Calculated properties

1. ordered Cs0.25Rb0.75ScS2 [R3m, rhombohedral]: PBEsol (remark: doubtful) harmonic average of the effective mass of holes over crystal directions 0.539 m_e